Computed values

With transition-state theory with Eckart tunneling on r2SCAN-D4//ωB97X-D3(BJ), we obtain for the gas-phase reaction HF + Si(NH2)3 → H + SiF(NH2)3 (second reactant: a molecular model of a K centre, which is a threefold Si with an unpaired electron; surface modeled: silicon nitride) (remark: not checked against measurements) a common logarithm of the high-pressure limiting rate coefficient in cm³ molecule⁻¹ s⁻¹ at 100 °C of -16.3, a common logarithm of the high-pressure limiting rate coefficient in cm³ molecule⁻¹ s⁻¹ at 200 °C of -15.7, a common logarithm of the high-pressure limiting rate coefficient in cm³ molecule⁻¹ s⁻¹ at 300 °C of -15.3 and a common logarithm of the high-pressure limiting rate coefficient in cm³ molecule⁻¹ s⁻¹ at 400 °C of -14.9.
Calculations on the gas-phase reaction MoOF4 + Si(CH3)(OSiH3)3 → Mo(OSi(OSiH3)3)(CH3)F4 (second reactant: a molecular model of a methyl; surface modeled: a low-k organosilicate) with transition-state theory with Eckart tunneling on PBE0-D3(BJ)//ωB97X-D3(BJ) (remark: not checked against measurements) yield a common logarithm of the high-pressure limiting rate coefficient in cm³ molecule⁻¹ s⁻¹ at 100 °C of -45.2, a common logarithm of the high-pressure limiting rate coefficient in cm³ molecule⁻¹ s⁻¹ at 200 °C of -39.0, a common logarithm of the high-pressure limiting rate coefficient in cm³ molecule⁻¹ s⁻¹ at 300 °C of -35.0 and a common logarithm of the high-pressure limiting rate coefficient in cm³ molecule⁻¹ s⁻¹ at 400 °C of -32.1.